Simulation summary

According to DFT (r2SCAN), C<sub>2</sub>SiV<sub>5</sub> in I4/mcm has a V–C nearest-neighbor distance of 2.11 Å and a V–Si nearest-neighbor distance of 2.47 Å.
According to r2SCAN+rVV10, NbRhS<sub>4</sub> (niobium rhodium sulfide) in Pmn2<sub>1</sub> has a Nb–S nearest-neighbor distance of 2.32 Å and a Rh–S nearest-neighbor distance of 2.36 Å.